Computed values

[r²SCAN] Au4Mg7Ba3 in C2/m: mean Bader basin volume (Ba) = 28.4 Å³, mean Bader basin volume (Mg) = 13.1 Å³, mean Bader basin volume (Au) = 47.7 Å³
[r²SCAN] InAgF4 in P21/c: mean Bader basin volume (Ag) = 20.1 Å³, mean Bader basin volume (In) = 11.2 Å³, mean Bader basin volume (F) = 14.1 Å³
[r2SCAN+rVV10] H3O5Cl in P21/c: mean Bader basin volume (H) = 1.3 Å³, mean Bader basin volume (Cl) = 5.2 Å³, mean Bader basin volume (O) = 15.7 Å³
[r²SCAN] Mo2P3 in C2/m: mean Bader basin volume (Mo) = 13.3 Å³, mean Bader basin volume (P) = 17.0 Å³
[r²SCAN] MnRb3H6 in Fm-3m: mean Bader basin volume (Rb) = 27.6 Å³, mean Bader basin volume (Mn) = 11.6 Å³, mean Bader basin volume (H) = 11.7 Å³
[r2SCAN+rVV10] U2ScCs3Te6 in C2/m: mean Bader basin volume (Cs) = 40.1 Å³, mean Bader basin volume (Sc) = 12.5 Å³, mean Bader basin volume (U) = 24.8 Å³, mean Bader basin volume (Te) = 48.4 Å³
[r2SCAN+rVV10] La4C2Se in R-3m: mean Bader basin volume (La) = 28.5 Å³, mean Bader basin volume (C) = 20.6 Å³, mean Bader basin volume (Se) = 30.2 Å³
[r²SCAN] InNi2Nb2 in P42/mnm: mean Bader basin volume (Nb) = 14.7 Å³, mean Bader basin volume (Ni) = 14.2 Å³, mean Bader basin volume (In) = 18.7 Å³
[r²SCAN] LuHPo in P-6m2: mean Bader basin volume (Lu) = 14.9 Å³, mean Bader basin volume (H) = 8.5 Å³, mean Bader basin volume (Po) = 35.5 Å³
[r2SCAN+U] Ti3Co3Te2O16 in Cm: mean Bader basin volume (Co) = 8.5 Å³, mean Bader basin volume (Ti) = 6.9 Å³, mean Bader basin volume (Te) = 8.6 Å³, mean Bader basin volume (O) = 13.5 Å³
[r²SCAN] Ir2Ca2Si2C in C2/m: mean Bader basin volume (Ca) = 13.0 Å³, mean Bader basin volume (Ir) = 23.8 Å³, mean Bader basin volume (Si) = 17.2 Å³, mean Bader basin volume (C) = 12.6 Å³
[r2SCAN+U] Np2BaF11 in Ima2: mean Bader basin volume (Ba) = 24.6 Å³, mean Bader basin volume (Np) = 15.5 Å³, mean Bader basin volume (F) = 16.5 Å³
[r²SCAN] Pt3Ag2Se8 in C2/m: mean Bader basin volume (Ag) = 21.0 Å³, mean Bader basin volume (Pt) = 17.9 Å³, mean Bader basin volume (Se) = 25.3 Å³
[r2SCAN+U] CeNa3Br6 in C2: mean Bader basin volume (Na) = 9.8 Å³, mean Bader basin volume (Ce) = 20.9 Å³, mean Bader basin volume (Br) = 44.4 Å³
[r²SCAN] NiAgSe2 in R-3m: mean Bader basin volume (Ag) = 18.6 Å³, mean Bader basin volume (Ni) = 10.9 Å³, mean Bader basin volume (Se) = 21.8 Å³
[r²SCAN] SnIrCoMg in F-43m: mean Bader basin volume (Mg) = 5.0 Å³, mean Bader basin volume (Co) = 14.5 Å³, mean Bader basin volume (Ir) = 24.6 Å³, mean Bader basin volume (Sn) = 16.8 Å³